DFT results

- clean GaN(10-10) surface, Si atom (in Cl2HSi; bonded to H and 2 Cl, and to N of the surface) of reacted SiHCl3 (split into Cl2HSi (on Ga and N) and Cl (on Ga)), adsorbed at a surface density of 1.01 × 10¹⁴ per cm²: r2SCAN+rVV10 (remark: other products may be lower) bond length Si-H 1.46 Å, shortest bond length Si-Cl 2.03 Å, longest bond length Si-Cl 2.17 Å, bond length Si-N (to the surface) 1.72 Å, height above the adsorbate-free surface's top heavy atom 1.8 Å